DFT results

[HSE] CaFe2O4-type CaCo2O4: calculated E_g^dir = 3.55 eV
[r²SCAN+rVV10] rock-salt KF(100) on top of tetragonal AgInSe2(101): work of separation (WoS) = 0.214 J m⁻², d_min (film–substrate) = 2.39 angstrom, interface dipole Δ = -1.14 eV
[r²SCAN] Ti2Si (P6_222): mean atomic volume = 16 Å3/atom
[GGA-PBEsol] Sc2Ti2V3Mo5B8C4 (Amm2): bulk modulus = 275 GPa
[r²SCAN+rVV10] Pbam Y4C5(010) on P63mc GaN(0001)A (remark: this method failed a lab check: work of separation): work of separation (WoS) = 2.82 J m⁻²
[r²SCAN+rVV10] β-Mo2N(001) on top of tetragonal GeO2(110), fit 2: d_min (film–substrate) = 1.99 angstrom, interface dipole Δ = -3.08 eV
[r²SCAN+rVV10 with HSE06 band edges] hexagonal GaN(11-20)/cubic ZrO2(110) heterostructure, fit 3: VBM of the film relative to the substrate = 1.57 eV, CBM of the film relative to the substrate = -0.226 eV; vs measured: the interface of GaN with ZrO2: valence band offset 1 eV (GaN's edge is the higher, film, ZrO2 by atomic layer deposition, XPS), conduction band offset 1.2 eV (ZrO2's edge is the higher, film, ZrO2 by atomic layer deposition, XPS)
[r²SCAN] Mg2Zn2InNS4 (Pca2_1): crystallographic density D_x = 3.68 g/cm³, ΔE vs. competing phases = 39 meV/atom, atomization energy per atom = 3.58 eV per atom